First-principles data

Task: estimate the DFT (r2SCAN) result for Ti8MoSi3C3 in Cm (middle pair).
Answer: closest separation of the Mo atom pair 3.499 Å